{"formula": "KNaAl2S4", "sg": "I-4", "xc": "r2SCAN+rVV10", "largest coupling of a longitudinal thickness vibration [%]": 8.7, "largest longitudinal piezoelectric stress coefficient [C/m²]": 0.62, "largest transverse coefficient e31,f of a clamped film [C/m²]": 1.47, "largest harvesting figure e31,f²/ε [GPa]": 23.0, "hydrostatic piezoelectric coefficient [pC/N]": 0.0, "largest coupling of a shear thickness vibration [%]": 36.2}
{"formula": "hexagonal Sr₂Pd₂GeP", "sg": "P6̄m2", "xc": "r2SCAN+rVV10", "calculated band gap [eV]": 0.00}